Calculated properties

| compound | space group | system | method | remark | result | measured |
|---|---|---|---|---|---|---|
| In₃GaSe₃S | R3m | - | HSE06+D3(BJ) | - | theoretical smallest direct gap 1.249 eV; hole mass (harmonic mean over directions) 0.259 m_e; shear modulus (Hill average) 19.63 GPa; Young's modulus (Hill average) 49.51 GPa; elastic constant C11 84.44 GPa; elastic constant C12 26.58 GPa | - |
| Ta2CrIr | P4/mmm | -3.6% biaxial strain in the (001) plane | PET-OMAD-S (machine-learned potential) | - | lowest optical phonon at the zone centre (negative if imaginary) 104.2 cm⁻¹ | - |
| titanium | Fddd | - | LAK | - | density of states within about 0.2 eV of the Fermi level 1.834 states/eV per atom; mean Fermi velocity 2.337 10⁵ m/s | - |
| Al2S2ClBr | Cm | - | rVV10 | - | theoretical smallest direct gap 3.155 eV | - |
| L12 CrPd₃ | - | uniaxially strained by -0.5% along [001] | r2SCAN+rVV10 | - | net moment 0.0 μB/atom | - |
| c-sodium tetraselenophosphate | - | - | HSE06 hybrid DFT | - | volume 25 Å³/atom | - |
| Ca3AsF3 | P21/m | - | HSE06 hybrid DFT | without LO-TO splitting | top optical phonon 446 cm-1 | - |
| Cu4Al | Cmmm | - | r2SCAN+D4+SOC | - | density of states within about 0.2 eV of the Fermi level 0.305 states/eV per atom | - |
| HfPd | Cmcm | - | BEEF-vdW | without LO-TO splitting | top optical phonon 169 cm-1 | - |
| Cd2SnO4 | Pbam | - | HSE06 hybrid DFT | - | theoretical smallest direct gap 2.087 eV | - |
| Ru4GeSi3 | R3 | - | r2SCAN meta-GGA | without LO-TO splitting | top optical phonon 436 cm-1 | - |
| La2Pb2SO3Cl2 | Pm | - | r2SCAN+rVV10 | - | volume 23 Å³/atom | - |
| TlMgInCl₆ | P312 | - | PET-MAD-S 1.6 (machine-learned potential) | without LO-TO splitting | top optical phonon 288 cm-1 | - |
| Ba₂TiSnO₆ | Fm3̄m | external pressure of 6 GPa | r2SCAN meta-GGA | without LO-TO splitting | top optical phonon 798 cm-1 | - |
| RbCaH₂F | P4/mmm | - | HSE06 hybrid DFT | - | energy of formation -1.5 eV/atom | - |
| Hf₃S₃Se₂Te | P3m1 | +2.25% (0001) biaxial strain, out-of-plane dimension fixed | r2SCAN+D3(BJ) | - | mean distance to the nearest neighbour 2.640 Å; shortest distance from Se to its first shell of neighbours 2.680 Å; longest distance from Se to its first shell of neighbours 2.682 Å | - |
| manganese metasilicate | R3̄ | (0001) biaxial strain, ε = +0.8% | PBEsol+DMFT | - | largest lasting moment of a d shell in the paramagnet 4.849 μB; largest instantaneous moment of a d shell 4.864 μB | - |
| NiGe | P6/mmm | - | HSE06 hybrid DFT | - | theoretical band gap 0.0 eV | - |
| Sr₃In₄O₉ | R32 | - | DFT (PBEsol) | - | volume 15 Å³/atom | - |
| Nb₂Ni₄Al₃Ge₃ | I4/mmm | external pressure of 5 GPa | r2SCAN+rVV10 | - | volume 13 Å³/atom | - |
| GdAgO₂ | R3̄m | - | r2SCAN meta-GGA | - | energy of formation -2.4 eV/atom | - |
| ZrPtZn | P6̄2m | cell parameters taken from ZrPtAl | HSEsol | - | density of states within about 0.2 eV of the Fermi level 0.564 states/eV per atom | - |
| Hf₂Nb₅ | R3̄m | - | WC | - | density of states within about 0.2 eV of the Fermi level 1.545 states/eV per atom | - |
| Hf₂Nb₂CN₂ | Imm2 | - | DFT (PBEsol) | - | volume 13 Å³/atom | - |
| lithium fluoride | I4/mmm | - | HSE06+BSE | - | binding energy of the lowest direct exciton 2.358 eV; energy of the lowest bright exciton 7.108 eV; refractive index at 589 nm with excitons 1.367 | LiF (Fm-3m): refractive index = 1.327 (at 5000 nm); LiF (phase not stated): exciton binding energy = 1.6 eV (fundamental F 2p valence exciton) |
| RuPdO₂ | R3̄m | - | HSE06 hybrid DFT | - | lowest optical phonon at the zone centre (negative if imaginary) 139.4 cm⁻¹ | - |
| bismuth(III) oxide | R3̄c | - | HISS+SOC | - | theoretical band gap 3.3 eV | Bi2O3 (α, monoclinic, P21/c): band gap = 2.8 eV |
| L10 NiFe | P4/mmm | +1% biaxial strain in the (110) plane | vdW-DF2 | - | lowest optical phonon at the zone centre (negative if imaginary) 165.0 cm⁻¹ | - |
| In4PAs2Sb | P-4m2 | - | r2SCAN meta-GGA | - | elastic constant C44 35.63 GPa; Poisson's ratio (Hill average) 0.288; Vickers hardness (empirical estimate) 4.102 GPa; longitudinal speed of sound in a polycrystal 4.117 km/s; transverse speed of sound in a polycrystal 2.245 km/s; elastic Debye temperature 241.7 K | - |
| Sn6SiO8 | F-43m | - | MACE-MPA-0 (machine-learned potential) | - | lowest optical phonon at the zone centre (negative if imaginary) -46.47 cm⁻¹ | - |
| YPO2F2 | P-4m2 | - | DFT (PBEsol) | - | theoretical band gap 0.0 eV | - |
| In₂Al₂AsBi₃ | P4̄m2 | - | r2SCAN meta-GGA | - | shear modulus (Hill average) 21.55 GPa; Young's modulus (Hill average) 55.70 GPa; elastic constant C11 76.19 GPa; elastic constant C12 24.58 GPa; elastic constant C13 34.08 GPa; elastic constant C33 64.62 GPa | - |